Simulation summary

crystal, symmetry, system, functional, remark, result
Au2TiAl, "Fm-3m, no. 225", "monocrystalline with (001) top facet, current flow along [110], zero surface specularity", RPBE + a Boltzmann size-effect model, not checked against measurements; its bulk resistivity comes from a calculation that missed its lab check; the lattice has imaginary phonons at 295 K in one or more functionals, resistivity at 295 K for a film thickness of 5 nm 63.0 μΩ cm; resistivity at 295 K for a film thickness of 10 nm 57.0 μΩ cm; resistivity at 295 K for a film thickness of 20 nm 54.1 μΩ cm
"the aqueous conversion of [Ba(C2H4NO2)(H2O)8]⁺ (distorted tricapped trigonal prismatic, singlet, ligand bound by 1 carboxyl O) to [Ba(C2H4NO2)(H2O)9]⁺ (bicapped square antiprismatic, singlet, ligand bound by 1 carboxyl O)", -, "balanced by liquid water; ligand, in any protonation state: glycinate", LC-ωPBE-D3(BJ)/SMD//B3LYP-D4 with no outer waters, not checked against measurements, ΔG⦵ at 25 °C 33.4 kJ mol⁻¹
clean W(110) surface, -, "C atom (bonded to 3 H and Si; one of 3 alike) of intact adsorbed SiMe3(OMe), surface coverage 0.88 nm⁻²", r2SCAN ΔSCF on r2SCAN+rVV10 geometries, "its lab check passed, but had no case like this; the hole is probably overscreened in this small cell; a charge-transfer final state, so the main line may lie higher", Fermi-referenced C 1s XPS binding energy calibrated to a single measured peak 285.28 eV
rutile GeO2, P42/mnm, "Y on Ge's site, charge -1, no free-carrier scattering, 1e20 defects/cm³, averaged over directions", HSE06 (partly with r2SCAN force constants) + T-matrix and Boltzmann transport, the same calculation in r2SCAN missed its lab check on dopants that give free carriers; the defect's scattering is probably a little low, drop in κ_lat at T = 300 K 25 %; additional thermal resistivity at 300 K 6.4 m K/kW
tetragonal (P42/nmc) Hf0.5Zr0.5O2 doped with 12.5 at.% Ce (cation basis), -, "Hf14Zr14Ce4O64 SQS supercell, one configuration, matched to the polar phase's (111) plane at 0% biaxial strain, own lowest-energy orientation", r2SCAN, "not checked against measurements; the tetragonal cell is distorted, and is tetragonal only on average", orientationally averaged ε∞ 5.18
gaseous Ru(CO)2(PH3), -, name: dicarbonyl(phosphine)ruthenium, binary-encounter-Bethe (BEB) theory on Hartree-Fock orbitals with an ωB97M-V threshold, not checked against measurements; Hartree-Fock's electronic state may differ from DFT's, total ionization cross section at an incident electron energy of 8 eV 0.266 Å²; total ionization cross section at an incident electron energy of 10 eV 0.905 Å²; total ionization cross section at an incident electron energy of 12 eV 1.88 Å²; total ionization cross section at an incident electron energy of 15 eV 3.41 Å²; total ionization cross section at an incident electron energy of 20 eV 6.47 Å²; total ionization cross section at an incident electron energy of 30 eV 11.3 Å²
polar o-phase (Pca21) ZrO2 (100) film with 6 layers of metal ions and vacuum on both sides, -, "polar axis c, 1×2 cell, bare, doped with 1 Ge for Zr per 51 Å² cell, dopants in the outermost cation layer", r2SCAN+rVV10, not checked against measurements, mean Ge ECoN 4.0; average Ge–ligand distance in the first coordination shell 1.797 Å; mean Bader charge qB of germanium 2.39 e; average change in the vectors between bonded atoms far from any dopant 0.01 Å
the gas-phase dissociative electron attachment e⁻ + CoH(CO) → Co(CO) + H⁻, -, -, B2GP-PLYP-D3(BJ)//ωB97X-D3(BJ), not checked against measurements, thermochemical threshold at 0 K 2.69 eV
HCl adsorbed on bare rutile-phase TiO2(110), -, "coverage 0.87 per nm², reacted: split into Cl (on Ti) and H (on O), 1 Cl-H bond opened", RPBE-D3//r2SCAN+rVV10, not checked against measurements; depends on the slab's thickness, adsorption energy of the reacted state relative to the gas-phase molecule (negative if exothermic) -1.27 eV
6-atom Cu cluster on the bare MgO(100) surface, -, no reaction with the surface, rev-vdW-DF2, the same calculation in r2SCAN+rVV10 missed its lab check; the flat form isn't level, energy of the heaped or upright form less the flat-lying form -0.39 eV
gaseous Sr(OH), -, name: hydroxostrontium, B2GP-PLYP-D3(BJ)//ωB97X-D3(BJ), not checked against measurements, ionization energy without geometry relaxation 5.18 eV; adiabatic ionisation energy 5.12 eV; electron affinity at the fixed neutral geometry 0.71 eV; adiabatic electron affinity (EA_a) 0.74 eV; VDE (anion) 0.76 eV
adsorbed IrO(CH2CHCH2) on Ir(211), -, -, rev-vdW-DF2, this method missed its lab check, "formation energy (reference phases: Ir(s), CH4(g), H2O(g), H2(g)) 2.03 eV"
an isolated pair of neutral He and F atoms, -, "lowest electronic state found, spin-unrestricted", scalar-relativistic r2SCAN, -, twice the total spin projection (2S_z) at 2 Å 1; twice the total spin projection (2S_z) at 2.2 Å 1
SiCl2F* ⟶ SiCl2* + F* dissociation on the mixed Ru/Si-terminated (110) facet of RuSi (CsCl type), -, -, rev-vdW-DF2, -, "transition-state F–Si bond length for the bond being broken 2.80 Å; imaginary frequency of the transition state (magnitude, rigid slab) 18 cm^-1; net Bader charge of the adsorbate at the transition state -0.60 e; zero-point energy contribution to the forward activation barrier -0.02 eV"
a regular Si-Si bond with added O near the interface of SiO2 on Si(001) (model 3), -, 1.6 Å into the Si from interface 1, TASK, one site in one model; a metastable level in HSE06; the defect moves or rebonds away from this site; the same calculation in HSE06 missed its lab check, defect level (+2/+1) above EV of silicon 0.04 eV
bare TiN(100), -, "MoF6 adsorbed on a full inhibitor layer of butylphosphonic acid (bound by BuPO3H2 → PC4H10O3* + ½ H2; 5.6 per nm²), less one molecule per cell,, 1.78 nm² cell, gas at 10 Pa", transition-state theory on optB88-vdW//r2SCAN+rVV10, "not checked against measurements; it binds more strongly between the inhibitors; the adsorbed precursor is ionized, so this holds only at about one per cell; with estimated vibrations", "log10 of the fractional coverage of physisorbed or chemisorbed intact molecules in equilibrium with the gas at 400 °C, not counting reactions -0.7"